Calculated properties

compound, symmetry, case, method, remark, result
3C-SiC, -, "Sb-vacancy pair (Sb_{Si}–V_{Si}), in the lowest-energy configuration along its migration path", DFT-PBEsol, not checked against measurements, "relaxation volume ΔV_rel of the +1 charge state, Fermi energy at the valence band edge -2.1 Å^3; V_rel (q = +1, EF = CBM) -2.7 Å^3"
wurtzite GaN, -, "Zn-Be pair (Zn_{Ga}–Beᵢ), lowest-energy configuration for each charge state", DFT (r2SCAN), not checked against measurements, "relaxation volume ΔV_rel of the +1 charge state, Fermi energy at the valence band edge 6.8 Å^3; V_rel (q = +1, EF = CBM) 12.5 Å^3; dE_f/dε_∥ ((001) biaxial strain, tension positive, charge state +1, EF = E_VBM) -91 meV/%; minimum ∂E_form/∂ε over orientations, uniaxial tension along [100] with lateral relaxation, charge state +1, Fermi level at Ev -33 meV/%; formation energy change per unit tensile strain under [100] uniaxial stress, highest value over orientations, q = +1, EF at the valence band maximum -25 meV/%"
sinoite (Si₂N₂O), -, "B-B pair (B_{Si}–B_{Si}), lowest-energy configuration for each charge state", DD-r²SCAN, not checked against measurements, "relaxation volume ΔV_rel of the -1 charge state, Fermi energy at the valence band edge -16.0 Å^3; V_rel (q = -1, EF = CBM) -26.1 Å^3"
wurtzite AlN, #186, "Ca-Ca pair (Ca_{Al}–Ca_{Al}), lowest-energy configuration for each charge state", hybrid DFT (HSE06), not checked against measurements, "relaxation volume of the defect with charge 0 24.0 Å^3; dE_f/dε for biaxial strain in the (001) plane, tension positive, q = 0 -580 meV/%; rate of change of the formation energy with uniaxial-stress tensile strain along [100], q = 0, lowest value over orientations -214 meV/%; highest slope of formation energy vs. tensile strain among defect orientations, uniaxial stress along [100], charge 0 -196 meV/%"
rutile GeO₂, -, "Ta incorporated on the Ge sublattice (Ta_{Ge}), lowest-energy configuration for each charge state", hybrid DFT (HSE06), not checked against measurements, "relaxation volume ΔV_rel of the +1 charge state, Fermi energy at the valence band edge 7.5 Å^3; V_rel (q = +1, EF = CBM) 15.9 Å^3; dE_f/dε_∥ ((001) biaxial strain, tension positive, charge state +1, EF = E_VBM) -120 meV/%; strain sensitivity of the charged-state formation energy at the VBM, q = +1, uniaxial tensile stress along [100], signed per unit tensile strain -33 meV/%"
ordered Hf₀.₅Zr₀.₅O₂, #7, "La-Ti pair (La_{Zr}–Ti_{Hf}), chemically ordered alloy, most stable configuration at every charge state", hybrid DFT (HSE06), not checked against measurements, "relaxation volume ΔV_rel of the -1 charge state, Fermi energy at the valence band edge 10.0 Å^3; V_rel (q = -1, EF = CBM) 8.3 Å^3; dE_f/dε_∥ ((001) biaxial strain, tension positive, charge state -1, EF = E_VBM) -180 meV/%; strain sensitivity of the charged-state formation energy at the VBM, q = -1, uniaxial tensile stress along [100], signed per unit tensile strain -34 meV/%"
diamond-cubic Ge, Fd-3m, "S on Ge's site next to interstitial O, in its lowest form at each charge", DD-r²SCAN, -, "relaxation volume ΔV_rel of the +1 charge state, Fermi energy at the valence band edge 18.1 Å^3; V_rel (q = +1, EF = CBM) 25.9 Å^3; biaxial strain coefficient of the defect formation energy ((001) plane, tensile positive), lowest value over all orientations, charge state +1, Fermi energy at the valence-band edge -121 meV/%; largest (most positive) strain derivative of the formation energy among defect orientations, (001) biaxial tension, charge state +1, Fermi level at the valence band maximum -102 meV/%; minimum ∂E_form/∂ε over orientations, uniaxial tension along [110] with lateral relaxation, charge state +1, Fermi level at Ev -138 meV/%; formation energy change per unit tensile strain under [110] uniaxial stress, highest value over orientations, q = +1, EF at the valence band maximum 19 meV/%"
alpha-CaF₂, -, "Na-Y pair (Na_{Ca}–Y_{Ca}), lowest-energy configuration for each charge state", hybrid DFT (HSE06), not checked against measurements, "relaxation volume ΔV_rel of the +1 charge state, Fermi energy at the valence band edge 2.4 Å^3; V_rel (q = +1, EF = CBM) 14.6 Å^3"
alpha-quartz SiO₂, -, "Mg-S pair (Mg_{Si}–S_{O}), lowest-energy configuration for each charge state", DD-r²SCAN, not checked against measurements, "relaxation volume ΔV_rel of the -2 charge state, Fermi energy at the valence band edge 37.8 Å^3; V_rel (q = -2, EF = CBM) -3.5 Å^3; dE_f/dε_∥ ((001) biaxial strain, tension positive, charge state -2, EF = E_VBM) -179 meV/%; minimum ∂E_form/∂ε over orientations, uniaxial tension along [100] with lateral relaxation, charge state -2, Fermi level at Ev -122 meV/%; formation energy change per unit tensile strain under [100] uniaxial stress, highest value over orientations, q = -2, EF at the valence band maximum -19 meV/%"
monoclinic HfO2, P21/c, "Ca on Hf's site next to W on Hf's site, in its lowest form at each charge", DD-r²SCAN, not checked against measurements, "relaxation volume ΔV_rel of the -2 charge state, Fermi energy at the valence band edge 8.0 Å^3; V_rel (q = -2, EF = CBM) 5.5 Å^3"
cubic BN, #216, "Mg-Mg pair (Mg_{B}–Mg_{B}), lowest-energy configuration for each charge state", DFT (r2SCAN), not checked against measurements, "relaxation volume of the defect with charge 0 20.0 Å^3; minimum dE_f/dε over defect orientations for biaxial tensile strain in the (001) plane, charge state 0 -820 meV/%; maximum dE_f/dε over defect orientations for biaxial tensile strain in the (001) plane, charge state 0 -669 meV/%; rate of change of the formation energy with uniaxial-stress tensile strain along [110], q = 0, lowest value over orientations -413 meV/%; highest slope of formation energy vs. tensile strain among defect orientations, uniaxial stress along [110], charge 0 -262 meV/%"
ZrSiO4, I41/amd, "interstitial Hf, in the lowest form on its migration path", hybrid DFT (HSE06), not checked against measurements, "relaxation volume ΔV_rel of the +4 charge state, Fermi energy at the valence band edge 18.6 Å^3; V_rel (q = +4, EF = CBM) 36.3 Å^3"
alpha-Al2O3, R-3c, "Si on Al's site next to Si on Al's site, in its lowest form at each charge", DD-r²SCAN, the pair may not be bound; not checked against measurements, "relaxation volume ΔV_rel of the +2 charge state, Fermi energy at the valence band edge -4.4 Å^3; V_rel (q = +2, EF = CBM) 11.7 Å^3; dE_f/dε_∥ ((001) biaxial strain, tension positive, charge state +2, EF = E_VBM) 297 meV/%; minimum ∂E_form/∂ε over orientations, uniaxial tension along [100] with lateral relaxation, charge state +2, Fermi level at Ev 104 meV/%; formation energy change per unit tensile strain under [100] uniaxial stress, highest value over orientations, q = +2, EF at the valence band maximum 107 meV/%"
cubic Y2O3, Ia-3, "Zr on Y's site next to a vacancy of Y, in the lowest form on its migration path", DFT-PBEsol, a rival form or path lies close; not checked against measurements, "relaxation volume ΔV_rel of the -2 charge state, Fermi energy at the valence band edge 3.1 Å^3; V_rel (q = -2, EF = CBM) -5.1 Å^3"
cuprite (Cu₂O), -, "Zn-vacancy pair (Zn_{Cu}–V_{O}), lowest-energy configuration for each charge state", DD-r²SCAN, not checked against measurements, "relaxation volume ΔV_rel of the +1 charge state, Fermi energy at the valence band edge -16.8 Å^3; V_rel (q = +1, EF = CBM) -13.5 Å^3; dE_f/dε_∥ ((001) biaxial strain, tension positive, charge state +1, EF = E_VBM) 33 meV/%; strain sensitivity of the charged-state formation energy at the VBM, q = +1, uniaxial tensile stress along [110], signed per unit tensile strain 9 meV/%"
NiSi2, Fm-3m, "C trapped at a vacancy of Si, C next to 4 Si, one Ni atom moved from its own site to a site of Si", DFT (r2SCAN), "rough, from a coarse k-mesh", defect relaxation volume -8.3 Å^3
zinc-blende AlAs, F-43m, "Be on Al's site next to Be on Al's site, in its lowest form at each charge", hybrid DFT (HSE06), the pair may not be bound; not checked against measurements, "relaxation volume ΔV_rel of the -2 charge state, Fermi energy at the valence band edge -21.2 Å^3; V_rel (q = -2, EF = CBM) -14.3 Å^3; dE_f/dε_∥ ((001) biaxial strain, tension positive, charge state -2, EF = E_VBM) 105 meV/%; strain sensitivity of the charged-state formation energy at the VBM, q = -2, uniaxial tensile stress along [110], signed per unit tensile strain 51 meV/%"
rutile SnO₂, #136, "Al-Al pair (Al_{Sn}–Al_{Sn}), lowest-energy configuration for each charge state", HSEsol, not checked against measurements, "relaxation volume ΔV_rel of the -1 charge state, Fermi energy at the valence band edge -13.8 Å^3; V_rel (q = -1, EF = CBM) -22.4 Å^3"
zinc-blende GaP, #216, "interstitial Sn atom (Snᵢ), in the lowest-energy configuration along its migration path", DFT-PBEsol, a rival form or path lies close; not checked against measurements, "relaxation volume ΔV_rel of the +2 charge state, Fermi energy at the valence band edge 30.5 Å^3; V_rel (q = +2, EF = CBM) 23.7 Å^3"
cubic diamond (C), -, "Mg-Sn pair (Mg_{C}–Sn_{C}), lowest-energy configuration for each charge state", hybrid DFT (HSE06), -, "relaxation volume ΔV_rel of the -1 charge state, Fermi energy at the valence band edge 23.8 Å^3; V_rel (q = -1, EF = CBM) 23.0 Å^3; biaxial strain coefficient of the defect formation energy ((001) plane, tensile positive), lowest value over all orientations, charge state -1, Fermi energy at the valence-band edge -1308 meV/%; largest (most positive) strain derivative of the formation energy among defect orientations, (001) biaxial tension, charge state -1, Fermi level at the valence band maximum -1185 meV/%; minimum ∂E_form/∂ε over orientations, uniaxial tension along [110] with lateral relaxation, charge state -1, Fermi level at Ev -952 meV/%; formation energy change per unit tensile strain under [110] uniaxial stress, highest value over orientations, q = -1, EF at the valence band maximum -343 meV/%"
cubic BAs, -, "Cr incorporated on the B sublattice (Cr_{B}), lowest-energy configuration for each charge state", hybrid DFT (HSE06), not checked against measurements, "relaxation volume of the defect with charge 0 16.0 Å^3; minimum dE_f/dε over defect orientations for biaxial tensile strain in the (001) plane, charge state 0 -278 meV/%; maximum dE_f/dε over defect orientations for biaxial tensile strain in the (001) plane, charge state 0 -194 meV/%; rate of change of the formation energy with uniaxial-stress tensile strain along [110], q = 0, lowest value over orientations -205 meV/%; highest slope of formation energy vs. tensile strain among defect orientations, uniaxial stress along [110], charge 0 -67 meV/%"
diamond cubic Si, -, "Se-Te pair (Se_{Si}–Te_{Si}), lowest-energy configuration for each charge state", DFT (r2SCAN), -, "relaxation volume of the defect with charge 0 15.9 Å^3; dE_f/dε for biaxial strain in the (001) plane, tension positive, q = 0 -122 meV/%; rate of change of the formation energy with uniaxial-stress tensile strain along [110], q = 0, lowest value over orientations -66 meV/%; highest slope of formation energy vs. tensile strain among defect orientations, uniaxial stress along [110], charge 0 -48 meV/%"
cubic Mo₃Si, #223, "bound P–vacancy pair, with the vacancy on the Si site,, P coordinated by 12 Mo", DFT (r2SCAN), "rough, from a coarse k-mesh", defect relaxation volume -1.3 Å^3
bixbyite In₂O₃, -, "C-Ti pair (C_{O}–Ti_{In}), lowest-energy configuration for each charge state", hybrid DFT (HSE06), not checked against measurements, "relaxation volume ΔV_rel of the +1 charge state, Fermi energy at the valence band edge -2.8 Å^3; V_rel (q = +1, EF = CBM) 3.1 Å^3; biaxial strain coefficient of the defect formation energy ((001) plane, tensile positive), lowest value over all orientations, charge state +1, Fermi energy at the valence-band edge -21 meV/%; largest (most positive) strain derivative of the formation energy among defect orientations, (001) biaxial tension, charge state +1, Fermi level at the valence band maximum 95 meV/%; minimum ∂E_form/∂ε over orientations, uniaxial tension along [110] with lateral relaxation, charge state +1, Fermi level at Ev -26 meV/%; formation energy change per unit tensile strain under [110] uniaxial stress, highest value over orientations, q = +1, EF at the valence band maximum 59 meV/%"